DFT results

Al2PAs in R3m by DFT-PBEsol => bulk modulus 79 GPa
Ta3AsP2 in Imm2 by SevenNet-0 (machine-learned potential) => bulk modulus 178 GPa
CuRbS₂ in Cmcm, #63 by PET-OMAD-S (machine-learned potential) => bulk modulus 18 GPa
Mo₂S₂TeSe in R3m, #160, 1 + 1 superlattice by DFT (LDA) => bulk modulus 62 GPa
AuNaRb₂O in P4/mmm, #123 by DFT-PBEsol => bulk modulus 22 GPa
AlAsS2Se2 in P-4 by PET-MAD-S 1.6+D3(BJ) (machine-learned potential) => bulk modulus 19 GPa
Co₂WMoTa₄ in P4/mmm, #123, 1 + 1 superlattice by EAM (force field) => bulk modulus 166 GPa
ZnPb₂MgTe₄ in Cm, #8 by PET-OMat-S (machine-learned potential) => bulk modulus 31 GPa
Ni₂BC in Pmma, #51, 1 + 1 superlattice by MACE-MPA-0 (machine-learned potential) => bulk modulus 262 GPa
NiCoHf in Imma, #74, 1 + 1 superlattice by PET-OMat-S (machine-learned potential) => bulk modulus 173 GPa
Sn₂ZrHfO₈ in P1̄, #2, 1 + 1 superlattice by SevenNet-0 (machine-learned potential) => bulk modulus 179 GPa
PdNiPt₂Ge₂Si₂ in Pm, #6, 1 + 1 superlattice by MACE-MPA-0 (machine-learned potential) => bulk modulus 152 GPa
NiCoGeSi in P2₁/m, #11, 1 + 1 superlattice by MACE-MPA-0 (machine-learned potential) => bulk modulus 155 GPa
MoZr₂HfC₂N₂ in Pm, #6, 2 + 2 superlattice by MACE-MPA-0 (machine-learned potential) => bulk modulus 237 GPa
PtPdGeSi in Pmn2₁, #31, 2 + 2 superlattice by PET-OMat-S (machine-learned potential) => bulk modulus 142 GPa
Al₄P₂AsSb in Cm, #8 by PET-OMAD-S (machine-learned potential) => bulk modulus 69 GPa
Ge2SiCAs4O2 in P1, 1 + 1 superlattice by MACE-MPA-0 (machine-learned potential) => bulk modulus 31 GPa
CuCo in P4/nmm, #129, 2 + 2 superlattice by PET-OMat-S (machine-learned potential) => bulk modulus 162 GPa
InAlSc₄N₆ in Pmmm, #47, 1 + 1 superlattice by PET-OMAD-S (machine-learned potential) => bulk modulus 202 GPa
Nb₂VTaAs₂P₂ in Pmn2₁, #31, 2 + 2 superlattice by PET-OMAD-S (machine-learned potential) => bulk modulus 171 GPa
PbSnSi₂CGe₃ in Pm, #6, 2 + 2 superlattice by MACE-MPA-0 (machine-learned potential) => bulk modulus 49 GPa
Hg₂CdZnMg₂Te₆ in Pmn2₁, #31, 2 + 2 superlattice by PET-OMAD-S (machine-learned potential) => bulk modulus 39 GPa
PbSiSn2 in R3m by PET-OMAD-S (machine-learned potential) => bulk modulus 42 GPa
NiPdTe₂Se₂ in P2, #3, 2 + 2 superlattice by PET-OMat-S (machine-learned potential) => bulk modulus 50 GPa
TiZrSiGe in Pm, #6 by PET-MAD-S 1.6 (machine-learned potential) => bulk modulus 125 GPa
FeW in Pm-3m, 1 + 1 superlattice by EAM (force field) => bulk modulus 276 GPa
AlGa₂BN₂As₂ in Pc, #7, 2 + 2 superlattice by SevenNet-l3i5 (machine-learned potential) => bulk modulus 74 GPa
FeCo2Ni in P3m1 by SevenNet-0 (machine-learned potential) => bulk modulus 189 GPa
SnHf₂SiO₈ in Pc, #7, 2 + 2 superlattice by SevenNet-l3i5+D3(BJ) (machine-learned potential) => bulk modulus 207 GPa
Cd₂Pb₂Se₂TeS in Pm, #6, 1 + 1 superlattice by PET-OMAD-S (machine-learned potential) => bulk modulus 46 GPa
Ge2SnSiO8 in P1, 1 + 1 superlattice by MACE-MPA-0+D3(BJ) (machine-learned potential) => bulk modulus 17 GPa
Ta₂Ti₂CN in Cmmm, #65, 1 + 1 superlattice by PET-OMat-S (machine-learned potential) => bulk modulus 221 GPa